DFT results

Sc4InAlBN7 (Cm) was studied in PBE, where its average volume per atom equals 11.2 A^3/atom.

Within PBEsol, ordered Sn₀.₅Si₀.₅O₂ (P2₁, no. 4) is found to have a total (electronic + ionic) dielectric constant of 8.6.